PBE0-D3(BJ)//ωB97X-D3(BJ) predicts that gaseous NbOBr (name: bromooxoniobium) (remark: not checked against measurements) has an ionisation energy (vertical) of 7.98 eV, an adiabatic IP of 7.84 eV, an EA_vert of 1.55 eV, an EA_adiab of 1.73 eV and a negative-ion vertical detachment energy of 1.90 eV.